We ran r2SCAN on C solute in (001)-oriented Si (−2% strain) in contact with I at Δμ = −0.23 eV and found that its specific surface energy is 0.605 J/m2, its distance in Δμ to the closest phase boundary is 0.70 eV and its energy of the segregated relative to the unsegregated state is -0.301 eV.